Simulation summary

As3NaPa2 [P-3m1]; DFT-PBE; formation energy per atom: -0.86 eV/atom
AlF2H [P1]; DFT (r2SCAN); formation energy per atom: -2.57 eV/atom
RaAuAs [P-6m2]; r2SCAN+rVV10; formation energy per atom: -0.97 eV/atom
B2Rh5Sc2Te [P4/mbm]; DFT-PBEsol; formation energy per atom: -0.77 eV/atom